{"formula": "amorphous mixed oxide of indium, gallium and zinc in the atomic proportions 10:1:1", "case": "O atom (bonded to 4 In at 2.16 to 2.29 Å), pristine, quenched model 3", "xc": "LAK on r²SCAN geometries", "remark": "such values missed their lab check; a learned potential made the glass", "quadrupole coupling C_Q of ¹⁷O [MHz]": -2.26}
{"formula": "amorphous Ga-Zn oxide (Ga:Zn = 1:1)", "case": "O atom (bonded to 2 Ga and 2 Zn; 3.07 Å from the defect) at an O vacancy (charge 0; the missing O was bonded to 1 Ga and 3 Zn; nearest metals Ga at 1.6 Å, Zn at 1.8 Å, Zn at 2.5 Å, Zn at 2.7 Å and Ga at 3.6 Å)", "xc": "r2SCAN", "remark": "such values missed their lab check; a learned potential made the glass", "quadrupole coupling C_Q of ¹⁷O [MHz]": 3.45, "field-gradient asymmetry η": 0.30}